Q: What does DFT-PBEsol give for Ag3PS2Te2 in C2, monoclinic (remark: doubtful)?
A: The me* is 0.25 m₀.

Q: What does rVV10 give for Ir7Hf in Fm-3m, cubic?
A: The average volume per atom is 15 Å3/atom.

Q: What does DFT-r2SCAN give for Al5N2Sb2P in Cm, monoclinic?
A: The heat of formation is -0.5 eV atom⁻¹.

Task: estimate the DFT-r2SCAN result for Al4Rh3Ru in P4/mmm, tetragonal.
Answer: heat of formation -1.1 eV atom⁻¹

Q: What does SevenNet-0+D3(BJ) (machine-learned potential) give for ZnS2C2O6F6 in R-3?
A: The average volume per atom is 13 Å3/atom.

Task: estimate the SG4 result for IrAuO2 in P6_3/mmc, hexagonal.
Answer: ΘD (elastic) 254.7 K

Q: What does SCAN give for Ga2InAl3As2P4 in C2, monoclinic (remark: doubtful: it includes the strain energy of another functional's geometry)?
A: The heat of formation is -0.5 eV atom⁻¹.

Task: estimate the DFT-PBEsol result for ScBiSbInO6 in R3, rhombohedral (at 4 GPa).
Answer: average volume per atom 13 Å3/atom